DFT results

crystal; space group; system; theory; result
Pd5Cu2Sb; Fmmm; -; r2SCAN; "unit-cell parameter a 9.223 angstrom; cell length b 9.230 angstrom; length of lattice vector c 11.34 angstrom"
Ga2Al3P3Sb2; Imm2; -; HSE06; "unit-cell parameter a 4.057 angstrom; cell length b 20.27 angstrom; length of lattice vector c 5.743 angstrom; density ρ 3.915 g/cm³; mean nearest-neighbour distance 2.431 angstrom; shortest interatomic contact 2.381 angstrom"
MoNbSe3Te; P-3m1; -; r²SCAN+rVV10; "unit-cell parameter a 3.437 angstrom; length of lattice vector c 26.62 angstrom"
Ag2O3; Fdd2; Sc substituting for Ag, 1 in 12; r2SCAN; "unit-cell parameter a 10.50 angstrom; cell length b 12.89 angstrom; length of lattice vector c 3.691 angstrom; ⟨d⟩ from the doped site to its 4 NNs 2.097 angstrom; relative change in volume per atom -0.119 %"
Hg3Cd3SeTe5; Cm; -; r2SCAN; "unit-cell parameter a 23.84 angstrom; cell length b 4.613 angstrom; length of lattice vector c 7.950 angstrom; cell angle beta (conventional cell) 109.3 deg"
HfGeS; P4/nmm; Ga_Ge, 1 in every 8 substituted; r2SCAN; "unit-cell parameter a 3.608 angstrom; length of lattice vector c 7.987 angstrom; ⟨d⟩ from the doped site to its 8 NNs 2.685 angstrom; relative change in volume per atom -0.261 %"
Ir6Ti6Zr5Y; Cm; pair arrangement: intermediate; r2SCAN; "unit-cell parameter a 9.006 angstrom; cell length b 16.24 angstrom; length of lattice vector c 9.009 angstrom; minimum Y–Y separation 5.254 angstrom"
Pb3BaSe4; P4/mmm; -; HSE06; "unit-cell parameter a 4.457 angstrom; length of lattice vector c 12.56 angstrom; density ρ 7.152 g/cm³; mean nearest-neighbour distance 3.077 angstrom; average distance d_avg from Se to the 6 nearest atoms 3.148 angstrom"